Simulation summary

InGa2Sb3 (space group Cmc21), (010) surface, 11.4 Å film by HISS -> calculated band gap Eg 0.98 eV
ZrRh8Sb2 (space group Immm), neutral H interstitial, 33-atom cell, from the pure elements by r2SCAN+SOC -> defect formation energy -0.43 eV
Ti2Ta2Co3RuAl8 (space group Fmm2) by PBEsol -> DOS within ~0.4 eV of EF 0.694 states/eV per atom, mixing energy relative to TiTaCo2Al4 and TiTaRu2Al4 in the P4mm structure 4.807 meV atom⁻¹
GeBi2S4 (space group R-3m) by r2SCAN (remark: doubtful: it includes the strain energy of another functional's geometry) -> heat of formation -0.32 eV/atom
La2PdZn4Ga3 (space group P-4m2) by r2SCAN -> a-axis length 4.379 angstrom, cell parameter along the c axis 10.15 angstrom
Zr3CoNi2Al3 (space group P-62m) by r2SCAN -> a-axis length 6.813 angstrom, cell parameter along the c axis 3.530 angstrom, mass density 6.213 g/cm^3, average nearest-neighbor distance 2.569 angstrom, closest atom–atom distance 2.436 angstrom
Mo2RhAl (space group P4/mmm) by HSE06 -> DOS within ~0.4 eV of EF 0.440 states/eV per atom
La2AuGe (space group P4/mmm) by PBEsol -> bulk modulus 68 GPa
RuRh5Ni2 (space group I4/mmm) by PBEsol+DMFT -> maximum long-time d-shell magnetic moment in the paramagnetic phase 0.389 Bohr magnetons, largest instantaneous d-shell moment m_inst 1.653 Bohr magnetons
Y4ZnGa3 (space group Pmm2), neutral antisite Zn on the Y sublattice (Zn(Y)) (next to 6 Ga and 1 Zn), 32-atom supercell, referenced to the pure elements by GAM (remark: doubtful: it includes the strain energy of another functional's geometry) -> defect formation energy 1.73 eV
MgGa5(010) slab (space group C2/m), 8.0 Å slab by HSE06 -> DOS within ~0.2 eV of EF 0.332 states/eV per atom
Sr2Ni2Sn2N (space group C2/m) by PBEsol -> cell volume per atom 20.8 Å³ per atom